Computed values

| Crystal | Symmetry | Case | Method | Minimum optical phonon frequency ω_min at the Γ point (imaginary modes negative) [cm^-1] |
|---|---|---|---|---|
| monoclinic C8H12 | C2/c | at 2 gigapascals | rVV10 | 86.08 |